Computed values

A neutral chlorine vacancy defect (Vac_Cl) (site 6 of 7) in ordered BaI0.25Cl1.75 (No. 6) (supercell size: 24 atoms) was studied in DFT-LDA, where its mean outward shift of the defect site's first shell of neighbours equals -0.048 Å and its largest shift of a host atom equals 0.129 Å.

Within DFT (PBEsol), a neutral Sn-on-Zn antisite in MgZnSn2O6 (R3) (40-atom cell) (remark: doubtful: the result may have an error that comes from the set-up or the analysis) is found to have a mean outward shift of the defect site's first shell of neighbours of 0.214 Å.

Neutral antisite nickel on the niobium sublattice (Ni_Nb) in NbNiSi (No. 216) (supercell size: 24 atoms) was studied in DFT (PBEsol), where its mean outward shift of the defect site's first shell of neighbours equals 0.065 Å and its largest shift of a host atom equals 0.127 Å.

A neutral rubidium vacancy defect (Vac_Rb) in RbAgF3 (No. 221) (supercell size: 35 atoms) was studied in DFT (r2SCAN), where its mean outward shift of the defect site's first shell of neighbours equals 0.113 Å and its largest shift of a host atom equals 0.120 Å.

A neutral oxygen vacancy defect (Vac_O) (next to 3 Sn) in Mg2Sn3O8 (No. 186) (supercell size: 26 atoms) was studied in DFT (r2SCAN), where its mean outward shift of the defect site's first shell of neighbours equals -0.052 Å and its largest shift of a host atom equals 0.085 Å.

Neutral antisite palladium on the sulfur sublattice (Pd_S) (site 2 of 3) in Ta2PdS6 (No. 12) (supercell size: 27 atoms) was studied in rev-vdW-DF2, where its mean outward shift of the defect site's first shell of neighbours equals 0.016 Å and its largest shift of a host atom equals 0.095 Å.

Within DFT (r2SCAN), a neutral silicon vacancy defect (Vac_Si) (site 4 of 5) in CSi5 (No. 187) (supercell size: 36 atoms) is found to have a mean outward shift of the defect site's first shell of neighbours of -0.422 Å and a largest shift of a host atom of 0.448 Å.

Within DFT (PBEsol), a neutral oxygen vacancy defect (Vac_O) (site 2 of 6) in ordered Ga1.5Al0.5O3 (No. 8) (supercell size: 30 atoms) is found to have a mean outward shift of the defect site's first shell of neighbours of -0.086 Å and a largest shift of a host atom of 0.247 Å.